Crystal & Case & Method & Remark & Electronic energy of reaction [eV] & Free energy of reaction, ΔG$_r$, at 200 °C and a partial pressure of 1 bar for each gas [eV] & Free energy of reaction, ΔG$_r$, at 300 °C and a partial pressure of 1 bar for each gas [eV] & Free energy of reaction, ΔG$_r$, at 400 °C and a partial pressure of 1 bar for each gas [eV] \\
\hline
reaction RuCl2(CO)3(g) + O3(g) → Ru(s) + 3 CO2(g) + Cl2(g) & - & r²SCAN+rVV10//rev-vdW-DF2 & this method missed its lab check, putting depositions too far uphill & -7.14 & -8.06 & -8.26 & -8.46 \\
reaction MoH2Cp2(g) + 6 O3(g) → Mo(s) + 8 CO2(g) + 2 CO(g) + 6 H2(g) & - & RPBE//rev-vdW-DF2 & this method missed its lab check, putting depositions too far uphill & -42.91 & -49.29 & -50.47 & -51.66 \\
the reaction IrH(PF3)4(g) + 1/4 HCHO(g) → Ir(s) + 4 PF3(g) + 1/4 CH4(g) + 1/4 H2O(g) & - & optB88-vdW//rev-vdW-DF2 & this method missed its lab check, putting depositions too far uphill & 1.42 & -1.23 & -1.74 & -2.24 \\
reaction Rh(C2H4)2(acac)(g) + 3 (CH3)2NNH2(g) → Rh(s) + 3 CH3NCH2(g) + 2 C2H4(g) + 3 HCN(g) + 2 CO(g) + 13/2 H2(g) & acac: acetylacetonate & optB88-vdW//rev-vdW-DF2 & this method missed its lab check, putting depositions too far uphill & 8.36 & -2.35 & -4.16 & -5.99 \\
reaction Ni(Me-amd)2(g) + 2 SiH3N(CH3)2(g) → NiSi2(s) + 2 CH3NC(CH3)NCH2(g) + 2 CH3NCH2(g) + 5 H2(g) & Me-amd: N,N'-dimethylacetamidinate & optB88-vdW//rev-vdW-DF2 & this method missed its lab check, putting depositions too far uphill & 3.67 & -0.78 & -1.54 & -2.32 \\
reaction Co(CO)3(NO)(g) → Co(s) + C(s) + 2 CO2(g) + 1/2 N2(g) & - & optB88-vdW//rev-vdW-DF2 & this method missed its lab check, putting depositions too far uphill & -2.75 & -3.40 & -3.53 & -3.66 \\
reaction 3 Al(CH3)3(g) + NiCl2(g) → NiAl(s) + 2 Al(CH3)2Cl(g) + 5 CH3(g) & - & r²SCAN+rVV10//rev-vdW-DF2 & this method missed its lab check, putting depositions too far uphill & 3.23 & 1.04 & 0.66 & 0.29 \\
reaction Ta(N(CH3)2)5(g) + 3 Al(C2H5)3(g) → Al3Ta(s) + 5 CH3NCH2(g) + 9/2 C2H4(g) + 9/2 C2H6(g) + 5/2 H2(g) & - & RPBE//rev-vdW-DF2 & this method missed its lab check, putting depositions too far uphill & 3.66 & -5.56 & -7.25 & -8.93 \\
the reaction Co(iPr-dad)2(g) + 2 SiH4(g) → CoSi2(s) + 2 CH3CN(g) + 6 C2H2(g) + 8 H2(g) + 2 NH3(g) & iPr-dad: 1,4-diisopropyl-1,4-diazabutadiene & optB88-vdW//rev-vdW-DF2 & this method missed its lab check, putting depositions too far uphill & 16.08 & 3.78 & 1.59 & -0.61 \\
reaction Ru(tmm)(CO)3(g) + 6 Al(C2H5)3(g) → RuAl6(s) + CH3C(CH2)CH3(g) + 10 C2H4(g) + 8 C2H6(g) + 3 CO(g) & tmm: trimethylenemethane & optB88-vdW//rev-vdW-DF2 & this method missed its lab check, putting depositions too far uphill & 2.56 & -7.18 & -9.07 & -10.91 \\
the reaction NbH3Cp2(g) + 4 SiH2Cl2(g) → NbSi2(s) + 2 SiCl2(g) + 5 C2H2(g) + 7/2 H2(g) + 4 HCl(g) & - & optB88-vdW//rev-vdW-DF2 & this method missed its lab check, putting depositions too far uphill & 15.84 & 8.47 & 7.09 & 5.70 \\
reaction 4 IrAl(s) + Ir(acac)3(g) → 2 Al2O3(s) + 5 Ir(s) + 39/4 C(s) + 21/4 CH4(g) & acac: acetylacetonate & optB88-vdW//rev-vdW-DF2 & this method missed its lab check, putting depositions too far uphill & -18.72 & -20.86 & -21.21 & -21.55 \\
reaction 2 Mo3Si(s) + SiH2I2(g) → Mo5Si3(s) + MoI2(s) + H2(g) & - & rev-vdW-DF2 & not checked against measurements & -1.28 & -0.95 & -0.88 & -0.82 \\
decomposition of Pt(PF$_3$)$_4$(g) into Pt(s) and 4 PF$_3$(g) & - & optB88-vdW//rev-vdW-DF2 & this method missed its lab check, putting depositions too far uphill & 1.62 & -0.92 & -1.39 & -1.86 \\
reaction 2 NiAl(s) + AlH(CH3)2(g) → Ni2Al3(s) + 1/4 C(s) + 7/4 CH4(g) & - & RPBE//rev-vdW-DF2 & this method missed its lab check, putting depositions too far uphill & -1.93 & -1.87 & -1.88 & -1.88 \\
reaction 2 Ru(acac)3(g) + 15 H2(g) + 3 SiH4(g) → Ru2Si3(s) + 15 C2H4(g) + 12 H2O(g) & acac: acetylacetonate & RPBE//rev-vdW-DF2 & this method missed its lab check, putting depositions too far uphill & -6.54 & -11.55 & -13.06 & -14.50 \\
reaction WOF4(g) + 5/3 Si3H8(g) → WSi2(s) + 2 SiF2(g) + SiO(g) + 20/3 H2(g) & - & RPBE//rev-vdW-DF2 & this method missed its lab check, putting depositions too far uphill & 0.40 & -3.81 & -4.60 & -5.39 \\